When a Si atom (bonded to 3 O at 1.62 to 1.64 Å and 1 Si at 2.41 Å; 1.2 Å from the defect's centre; 2.6 Å into the amorphous SiO2 from the interface) at an O vacancy (charge 0; 3.4 Å into the amorphous SiO2 from the interface) in a stack of SiO₂ on (110)-oriented Si is calculated with HSE06 ΔSCF (remark: atoms' shifts narrowly missed their lab check; one small model of the interface; the frozen core made Si's shifts 12% too large in test molecules; includes this model's interface dipole), the ΔEB(Si 2p) referenced to the mean EB inside the Si without the defect is 3.09 eV.